Calculated properties

Lu₈O₈H₃F₅ (R3m)
functional: DD-RSH-CAM+SOC
calculated bandgap: 7.29 eV

aluminum titanium oxide Al₄Ti₃O₁₂ (R3̄)
functional: DFT-HSE06
calculated bandgap: 4.27 eV

Ru-Pt compound RuPt (P6̄m2), (112̄0) slab, 4.1-Å-thick slab
functional: DFT (LDA)
calculated bandgap: 0.00 eV

calcium tin telluride Ca₄SnTe₅ (I4/mmm)
functional: DFT-r2SCAN
calculated bandgap: 0.88 eV

copper silicide Cu₄Si (I4/m), (110) slab, 4.0-Å-thick slab
functional: DFT-PBEsol
calculated bandgap: 0.00 eV

Pd8Au3 (C2/m)
functional: DFT (LDA)
calculated bandgap: 0.00 eV

SrGeN₂(110) slab (I4̄2d), 4.0-Å-thick slab
functional: GLLB-SC
calculated bandgap: 3.63 eV

LaIr2Al2 (P4/nmm), (100) surface, 12.8 Å film
functional: r²SCAN+D3(BJ)
calculated bandgap: 0.00 eV

hafnium gallium carbide Hf₁₀Ga₆C (P3̄1m), (101̄1) slab, 8.7-Å-thick slab
functional: DFT-HSE06
calculated bandgap: 0.00 eV

Ti8Co3Ni (C2/m)
functional: DFT-HSE06
calculated bandgap: 0.00 eV

AlNbO4 (I41md), (110) surface, 9.1 Å film
functional: r²SCAN+D3(BJ)
calculated bandgap: 3.03 eV

La-Y-Pd-Cu compound LaYPdCu (F4̄3m), (110) slab, 7.5-Å-thick slab
functional: DFT-r2SCAN
calculated bandgap: 0.00 eV

Ag-Sn compound Ag₂Sn (I4/mmm), (100) slab, 5.5-Å-thick slab
functional: DFT-HSE06
calculated bandgap: 0.00 eV

cobalt nickel silicide Co₂NiSi₃ (P3̄m1), (112̄0) slab, 7.8-Å-thick slab
functional: OFR2
calculated bandgap: 0.00 eV

Al₂BAs₃(010) slab (Imm2), 11.4-Å-thick slab
functional: DFT-HSE06
calculated bandgap: 1.21 eV

ordered CdPtSi₀.₅Ge₀.₅ (Pmc2₁)
functional: DFT-HSE06
calculated bandgap: 0.00 eV

copper chromium sulfide Cu₂CrS₄ (I4̄2m)
functional: DFT-HSE06
calculated bandgap: 1.15 eV

Sc2Pd2Ga (Immm), (001) surface, 11.5 Å film
functional: HISS
calculated bandgap: 0.00 eV

Mg4In5Ga, (001) film, about 14 Å thick (on the ordered crystal's own axes)
functional: DFT-HSE06
calculated bandgap: 0.00 eV

Ta-Nb-Mo compound TaNb₂Mo₃ (Amm2)
functional: r²SCAN+SOC
calculated bandgap: 0.00 eV

Ti-Mo compound Ti₅Mo₃ (Pmm2)
functional: HSEsol
calculated bandgap: 0.00 eV
experiment: Ti0.625Mo0.375 (alloy, bcc, Im-3m): band gap = 0 eV (a metal, no gap)

GaMn₄C₂As(112̄0) slab (P6̄m2), 5.8-Å-thick slab
functional: DFT (LDA)
calculated bandgap: 0.00 eV

AlLiSi₂O₆(001) slab (C2/c), 9.8-Å-thick slab
functional: DFT-HSE06
calculated bandgap: 5.00 eV

YScIrZn, (110) film, about 10 Å thick, with Lu for the outermost Sc
functional: DFT-HSE06
calculated bandgap: 0.00 eV